Cu [#225], substitutional-interstitial Si-N pair (Si on the Cu site), supercell: 108 sites, separation: 1.73 Å, shared host neighbors: none, Cu neighbors of N: 5; PBEsol on rescaled r2SCAN geometries (remark: not checked against measurements); binding energy Eb (positive values indicate an attractive interaction): 0.391 eV